Compound; Symmetry; System; Theory; Result
Heusler Fe2GaTi; -; neutral Ga-on-Ti antisite defect, cell size N_atoms = 32; PBEsol; "density of states within about 0.4 eV of the Fermi level 0.907 states/eV per atom; spin polarisation near the Fermi level -47.09 %; largest spin moment on one atom 0.868 μB"
LaPd2RhSn3Y2(010) surface; Amm2, no. 38; thickness t = 6.5 Å; PBEsol; density of states within about 0.2 eV of the Fermi level 0.691 states/eV per atom